An In atom (bonded to 5 O; 3.67 Å from the defect) at an O vacancy holding two H (charge +2; as one H on metal and a hydroxyl; the missing O was bonded to 4 In; nearest metals In at 2.2 Å, In at 2.2 Å, In at 2.2 Å, In at 2.7 Å and In at 3.8 Å) in amorphous In-Ga oxide (In:Ga = 3:1) was studied in LAK on r2SCAN geometries (remark: such values missed their lab check, which had only other elements; a learned potential made the glass), where its quadrupole coupling C_Q of ¹¹⁵In equals 228 MHz.
Within LAK on r2SCAN geometries, an In atom (bonded to 6 O; 3.40 Å from the defect) at interstitial H (charge -1; as H on metal; nearest metals In at 1.8 Å, In at 1.9 Å, In at 3.0 Å, In at 3.4 Å and Zn at 3.7 Å) in amorphous In-Zn oxide (In:Zn = 2:1) (remark: such values missed their lab check, which had only other elements; a learned potential made the glass; usually not the lowest form at this charge; includes a lasting rearrangement of the glass) is found to have a quadrupole coupling C_Q of ¹¹⁵In of -168 MHz.
Within LAK on r2SCAN geometries, an In atom (bonded to 5 O at 2.05 to 2.41 Å) in amorphous oxide with a metal composition of In:Ga:Zn = 3:1:1 (quenched, defect-free, sample ID 8) (remark: such values missed their lab check, which had only other elements; a learned potential made the glass) is found to have a quadrupole coupling C_Q of ¹¹⁵In of 128 MHz.
Within LAK on r2SCAN geometries, an In atom (bonded to 6 O; 2.86 Å from the defect) at interstitial H (charge -1; as a hydroxyl; nearest metals In at 2.6 Å, In at 2.7 Å, In at 2.8 Å, In at 2.8 Å and In at 2.9 Å) in am-In₂O₃ (remark: such values missed their lab check, which had only other elements; a learned potential made the glass; metals trap two of the electrons, and in HSE06 such forms are almost never as stable as charge +1; includes a lasting rearrangement of the glass) is found to have a quadrupole coupling C_Q of ¹¹⁵In of -100 MHz.